DFT results

formula, system, functional, remark, Bader charge on the reacting W atom in the transition state [e], Bader charge on the reacting Mo atom in the transition state [e], Bader charge on the reacting N atom in the transition state [e]
clean (110) surface of tungsten, "reaction Mo(NtBu)2(NMe2)2 → Mo(NtBu)2(NMe2)* + NMe2* (Mo(NtBu)2(NMe2)2 = bis(tert-butylimido)bis(dimethylamido)molybdenum) at a full inhibitor layer of acetylacetone (enol) (bound by Hacac → C5H7O2* + ½ H2; 2.7 per nm²), less one molecule per cell,, simulation cell cross-section 1.48 nm²", r2SCAN+rVV10, its electronic state is in doubt, 0.33, 1.91, -1.15